crystal  symmetry  case  theory  remark  result  observed
Pb3ZrTi2O9  Pmm2, no. 25  -  r2SCAN+U  -  magnetic moment 0.0 μB per atom  -
Sr2TiO4  Pbam  -  hybrid DFT (HSE06)  -  magnetic moment 0.0 μB per atom  -
(31-1) Ho2C2Se surface  C2/c, no. 15  -  DFT (r2SCAN)  -  work function 3.0 eV  -
pyrochlore Lu2Ge2O7  -  -  hybrid DFT (HSE06)  -  heat of formation -2.7 eV/atom  -
Fe5SiB2  I4/mcm, no. 140  He_i defect  DFT (r2SCAN)  -  interstitial helium binding energy -3.81 eV; volume occupied by a single inserted He atom 7.3 Å^3; net cell magnetic moment change ΔM for one added He atom 0.07 μ_B  -
(210) B2 LaZn surface  -  -  r2SCAN+rVV10  -  E_surf 1.2 J/m²  -
Fe5Co4Ge  R-3m  -  DFT (r2SCAN)  -  average vacancy-set energy 1.31 eV  -
Hg2SnSiP4  I-4, no. 82  Li_i defect  DFT (r2SCAN)  sensitive to the k-mesh, may include the filling of a band  interstitial lithium binding energy -0.01 eV; intercalation voltage for one added Li atom -0.01 V  -
fcc Fe  -  -  DFT (r2SCAN)  -  maximum atomic magnetic moment μ_max 2.94 μ_B; μ0M 2.71 T; unsigned degree of spin polarisation at EF 65 %; magnetic energy difference ΔE = E_other − EFM (lowest-energy other order) 288 meV per magnetic atom  ordered moment = 0.7 μB (γ, for Fe, neutron diffraction); Fe (fcc, Fm-3m): saturation moment per atom = 2.5 μB (film, metastable fcc, epitaxial, high-spin, lattice constant 3.65 A)
Y2ZrN3  I4/mmm, no. 139  -  DFT (r2SCAN)  -  heat of formation -1.9 eV/atom  -
X2-Sc2SiO5  -  -  an estimate of the branch point (r2SCAN+rVV10)  by a rule for s and p bands  charge neutrality level above the VBM 2.26 eV  -
Ba4In6O13  Iba2, no. 45  -  r2SCANh  -  magnetic moment 0.0 μB per atom  -
(10-10) CdTi3N2 surface  P63/mmc, no. 194  -  DFT (LDA)  -  E_surf 2.0 J/m²  -
Os5ZnGe4  P4/mmm, no. 123  -  DFT (r2SCAN)  -  heat of formation 0.2 eV/atom  -
BaSnF6  R-3, no. 148  -  DFT (r2SCAN)  -  mass density 5.25 g/cc; formation energy with respect to competing phases -105 meV/atom; cohesive energy per atom 4.69 eV/atom  -
Sr24W7PO48  P-1, no. 2  -  r2SCANh  -  heat of formation -2.9 eV/atom  -
Ca4TeS3  Pm-3m, no. 221  -  hybrid DFT (HSE06)  -  calculated smallest direct band-gap energy Eg,dir 3.03 eV  -
Mg2MoO5  C2/m, no. 12  -  hybrid DFT (HSE06)  -  calculated smallest direct band-gap energy Eg,dir 4.35 eV  -
wolframite-type MgMoO4  -  Na_i defect  r2SCAN, against HSE06's band edges  -  depth of the donor charge transition level from the CBM 0.91 eV; deepest defect energy level (above the VBM or below the CBM, whichever is closer) 0.91 eV  -
(130) Y2NiIn2Sn4 surface  Cmmm, no. 65  NM calculation  DFT (r2SCAN)  -  E_surf 0.8 J/m²  -
Ag3BiTe4  R3m  -  r2SCAN+rVV10  -  modulus of rigidity 6 GPa; tensile modulus 17 GPa  -
(201) Ti4N surface  Cmmm, no. 65  -  DFT (r2SCAN)  on (201), next to Ti  r²SCAN co-adsorption energy of adjacent H2 fragments -2.79 eV  -
Sn6GeO8  F-43m, no. 216  -  r2SCAN+rVV10  -  modulus of rigidity 20 GPa; tensile modulus 51 GPa  -
AgAlO2  P63/mmc  start: HSE06  G₀W₀@HSE06  -  lowest direct QP gap from one-shot GW starting from HSE06 4.44 eV; difference between the lowest direct and fundamental band gaps (E_dir − Eg) from G₀W₀ on top of HSE06 1.08 eV  -